DFT results

Calculations on TlCuMnSe2 [I-4m2] with GGA-PBEsol (remark: not the ground state; doubtful: the moment doesn't fit the electron count, so bands are partly filled on this k-mesh) yield a calculated E_gap (HOMO-LUMO) of 0.000 eV. Calculations on Ti2PdGe2 [P4/mbm] with r²SCAN+SOC yield a volume per atom of 15.7 Å3/atom. With GGA-PBEsol, we obtain for a (110) slab of YSc4 [I4/mmm] (7.0 Å thick layer) a work function Φ of 3.05 eV. With GGA-PBEsol, we obtain for a neutral Cu vacancy in BaCuGa3 [I4mm] (25-atom cell) a density of states N(E) averaged over approximately E_F ± 0.4 eV of 0.451 states/eV per atom. Calculations on a two-dimensional structure of BiSb3S2Te4 [Pm] (number of layers: 2) with HSE06+D3 yield a mean nearest-neighbor separation of 2.778 Å, a thickness d from the bottommost to the topmost atom of 17.56 Å and a mean spacing of neighbouring layers of 10.18 Å. With r²SCAN, we obtain for the neutral Vac(Mg) defect (site 2 of 2) in Mg2Zn5S7 [R3m] (42-atom supercell, referenced to the pure elements) a formation energy E_f of 6.32 eV. Calculations on In3Al2AsSb4 [C2] with r²SCAN yield a calculated maximum gap around the Fermi energy of 0.741 eV and a calculated E_gap (HOMO-LUMO) of 0.741 eV. With r²SCAN+D3(BJ), we obtain for a neutral Cu-on-Au antisite in Au4Cu3In [C2/m] (32-atom cell, from the pure elements) a formation energy E_f of 0.29 eV. Calculations on the (010) surface of K2HgTe2 [C2/m] (10.6 Å film) with GGA-PBEsol yield a mean nearest-neighbor separation of 2.951 Å, a slab thickness between the outermost nuclei of 7.107 Å and a minimum atomic pair distance r_min of 2.602 Å. With SevenNet-0 (machine-learned potential), we obtain for the In(Ca) defect in calcium dichloride [P42/mnm] (1/8 substitution) a ΔE_sub of 4.43 eV. Calculations on a (100) slab of actinium oxybromide [P4/nmm] (6.4 Å thick layer) with r²SCAN yield an E_vac − E_VBM of 5.29 eV. Calculations on a slab cut parallel to the (0001) plane of Mg4IrCu2 (thickness ≈ 14 Å, indices referred to the ordered cell, Al substituted for the outermost Mg) with v2-sregTM yield a work function Φ of 4.48 eV. Calculations on the (100) surface of Ta3TiC4 [I4/mmm] (11.0 Å film) with PET-OMAD-S (machine-learned potential) yield a specific surface energy of 1.72 J/m^2. With HSE, we obtain for Ca2RhAgN [P4/mmm] a C33 of 327.1 GPa, a C44 of 31.79 GPa, a Poisson's ratio (Hill) of 0.268, a polycrystalline P-wave velocity of 5.090 km/s, a transverse acoustic velocity v_T in polycrystalline form of 2.867 km/s and a Debye temperature from elastic wave velocities of 353.4 K. With BEEF-vdW, we obtain for a (010) slab of Y6Bi3TeSe2 [C2/m] (19.2 Å thick layer) a work function Φ of 3.45 eV. Calculations on Ti4GeSb7 [Pm] with r²SCAN yield an a of 7.161 Å, a b of 3.847 Å and a cell length c of 9.226 Å.